First-principles data

monoclinic Co2Ag2Cu(001) surface (C2/m) (11.0-Å-thick slab) was studied in DFT (PBEsol), where its electron work function equals 4.50 eV.
Within MACE-MPA-0+D3(BJ) (machine-learned potential), hexagonal Ca3Ag3As2P (P-62m) is found to have a Debye characteristic temperature from elastic data of 331.5 K.